At the r²SCAN+rVV10 level, monoclinic P21/c Hf0.5Zr0.5O2 with 6.25% cation-site Fe doping and 1.56% of O sites vacant for charge compensation (no applied stress, one SQS realization with cell contents Hf15Zr15Fe2O63) shows an effective coordination number of Fe of 5.4, an average length of bonds to Fe of 2.038 Å, an effective coordination number of Hf of 6.7, an average length of bonds to Hf of 2.125 Å, an effective coordination number of Zr of 6.6 and an average length of bonds to Zr of 2.133 Å.
At the r²SCAN+rVV10 level, orthorhombic antipolar ZrO2 (space group No. 61, Pbca) containing iron on 18.8% of its cation sites and charge-balancing oxygen vacancies on 4.69% of its O sites (no applied stress, one SQS realization with cell contents Zr26Fe6O61) shows an effective coordination number of Fe of 5.1, an average length of bonds to Fe of 2.004 Å, an effective coordination number of Zr of 6.6, an average length of bonds to Zr of 2.138 Å, an effective coordination number of O of 3.3 and an average length of bonds to O of 2.110 Å.
At the r²SCAN+rVV10 level, orthorhombic antipolar ZrO2 (space group No. 61, Pbca) containing iron on 6.25% of its cation sites and charge-balancing oxygen vacancies on 1.56% of its O sites (no applied stress, one SQS realization with cell contents Zr30Fe2O63) shows an effective coordination number of Fe of 5.7, an average length of bonds to Fe of 2.064 Å, an effective coordination number of Zr of 6.8, an average length of bonds to Zr of 2.145 Å, an effective coordination number of O of 3.4 and an average length of bonds to O of 2.138 Å.